DFT results

With G0W0@r2SCAN, we obtain for Al2CS (Pna21) a calculated difference between the direct and fundamental G0W0 band gaps without excitonic effects of 0.00 eV.

With r²SCAN, we obtain for H_i in Os2B3 (osmium boride) (P63/mmc) a H–host binding energy for a single guest atom of -1.81 eV, a volume occupied by a single inserted H atom of 3.8 Å³ and a net cell magnetic moment change ΔM for one added H atom of 0.00 μB.